Computed values

HgAl2Te4 (space group I-4)
functional: HSE06
V/N: 32.9 A^3/atom

CaLuIr4B4 (space group F222)
functional: r2SCAN
bulk modulus B: 200 GPa

LiBa2Cd (space group Fm-3m)
functional: r2SCAN
total magnetic moment per atom: 0.00 μB/atom

Ra2FePdO6 (space group P2/c), species: O2, start: crystal
functional: r2SCAN+U
first-stage gravimetric O2 release capacity: 1.1 %

KZr3Sb5 (space group P6/mmm)
functional: r2SCAN
V/N: 32.0 A^3/atom

NaBTeO5 (space group C2/c)
functional: r2SCAN
density: 4.93 g/cc
decomposition energy (negative if stable): 59 meV atom⁻¹
energy of cohesion: 4.66 eV atom⁻¹

KBaNb2O6 (space group P4/mmm)
functional: PBE
density: 5.62 g/cc
decomposition energy (negative if stable): -8 meV atom⁻¹
energy of cohesion: 6.26 eV atom⁻¹
DOS at the Fermi level: 0.20 per eV per atom

Li2MnF4 (space group R3m)
functional: PBE
maximum on-site magnetic moment: 4.12 Bohr magnetons
saturation magnetisation μ_0M_s: 0.00 T
min(E_non-FM) − E_FM: -26 meV per magnetic atom